GGA-PBEsol gives Ba2AsVN4 (P4mm, #99) (remark: doubtful) a ΔE_f of -0.7 eV per atom. vdW-DF2 gives IrAsTe (Pmn21, #31) (remark: without LO-TO splitting) a highest phonon wavenumber at q = 0 (without LO–TO splitting) of 224 cm^-1. GGA-PBEsol predicts that InGa4AlP6 (Pmm2, #25) (+3% uniaxial deformation along [001], cell otherwise fixed) (remark: doubtful) has a CBM effective mass of 0.11 m₀. GGA-PBEsol gives Fe6SnSi (P4/mmm) (spins alternating (100) planes) an average volume per atom of 12 Å^3/atom. GGA-PBEsol predicts that Cs2AuAs (Cmcm, #63) has a lowest optical-branch frequency at the BZ center (negative for an imaginary mode) of 33.04 cm^-1. HSE predicts that CsCrAs2S7 (C2, #5) (remark: not the ground state) has a ΔE_f of -0.5 eV per atom. HSE predicts that Cu4CrTe3Se (Cm, #8) has a calculated energy band gap of 0.0 eV. r²SCAN gives Pt2Sn (P63/mmc, #194) a ΔE_f of -0.3 eV per atom. r²SCAN gives TiRuNi3Co3 (Amm2, #38) a density of states within about 0.2 eV of the Fermi energy of 0.871 states/eV per atom, a spin polarization near E_F of -53.79 % and a maximum atom-resolved spin moment of 2.032 μB. MACE-MPA-0 (machine-learned potential) gives CoNi2InSb (P-6m2) (-1.5% uniaxial strain along [1-100]) an E(ε) − E(0) of 1.447 meV atom⁻¹ and a stress along the uniaxial loading direction (positive for tension) of -2.023 GPa. TPSS predicts that TiNbCo6 (Fm-3m, #225) has an average volume per atom of 11 Å^3/atom. GGA-PBEsol predicts that CuAu-ordered copper indium sulfide has a Voigt–Reuss–Hill shear modulus of 26.32 GPa, a VRH Young's modulus of 70.82 GPa, an elastic modulus C11 of 123.8 GPa, an elastic modulus C12 of 41.66 GPa, an elastic modulus C13 of 64.81 GPa and an elastic modulus C33 of 96.50 GPa. HSEsol gives CsIrF6 (R-3m) (+0.75% uniaxial strain along [0001]) a maximum atom-resolved spin moment of 1.383 μB. PET-OMAD-S (machine-learned potential) gives Li8Ag (I4/mmm, #139) an elastic modulus C44 of 13.80 GPa, a Hill-averaged Poisson ratio of 0.308, a longitudinal wave speed c_L in a polycrystal of 4.193 km s⁻¹, a transverse sound velocity v_t of the polycrystalline aggregate of 2.209 km s⁻¹ and a Debye temperature from elastic constants of 279.4 K. r²SCAN predicts that Ta2W5 (C2/m, #12) has an average volume per atom of 16 Å^3/atom. GGA-PBEsol gives Cd2Mg4Se3Te3 (P3m1, #156) a lowest optical-branch frequency at the BZ center (negative for an imaginary mode) of 20.74 cm^-1.